Calculated properties

[PBEsol on HSE06 geometries] w-AlN, calcium–beryllium complex (Ca_Al–Be_Al), charge -1, spin 1/2, about C1 symmetry, nucleus: Al with 4 N at 1.86 to 1.90 Å, 1.9 Å from the atom with the most spin (remark: the isotropic part lacks core polarization): isotropic component of the aluminum-27 hyperfine interaction = -21.3 MHz, ²⁷Al anisotropic hyperfine constant b (A∥ = a + 2b) = 0.60 MHz